Calculated properties

Sn7Ge3Si2 in P3m1 | PET-MAD-S 1.6 (machine-learned potential) | volume 29.5 Å³/atom
Al1 B1 N2 in Pmc2_1, No. 26, -1% biaxial strain in the (001) plane | r2SCAN | volume 7.9 Å³/atom